Task: estimate the DFT-PBEsol result for tetragonal MnPdLaGe<sub>2</sub> in I-4m2, no. 119 (biaxially strained by +1% in the (110) plane).
Answer: lowest optical phonon at the zone centre (negative if imaginary) 72.08 cm⁻¹

Task: estimate the DFT-HSE06 result for Au6Pd in P4/mmm.
Answer: volume 18.6 Å³ per atom

Task: estimate the DFT-PBEsol result for monoclinic ordered CdAs<sub>0.75</sub>P<sub>1.25</sub> in P2, no. 3.
Answer: energy of formation -0.06 eV per atom

Task: estimate the BEEF-vdW result for orthorhombic SnCs<sub>2</sub>BrCl<sub>3</sub>I<sub>2</sub> in Fmm2, no. 42 (biaxially strained by +3% in the (100) plane).
Answer: theoretical band gap 1.17 eV

Q: What does Stillinger-Weber (force field) give for zinc-blende ZnSe (sheared by +5.4% between the [110] and [001] axes)?
A: The energy relative to the unstrained cell is 6.426 meV/atom and the shear stress is 1.720 GPa.

Q: What does HISS give for V2Mn in I4/mmm?
A: The lowest optical phonon at the zone centre (negative if imaginary) is 274.3 cm⁻¹.

Task: estimate the DFT-HSE06 result for HfNbTa2Ge2 in Cmcm (at 2.5 GPa).
Answer: theoretical band gap 0.00 eV

Q: What does DD-r2SCANH give for Li7O2Cl3 in I4/mmm?
A: The theoretical smallest direct gap is 8.568 eV.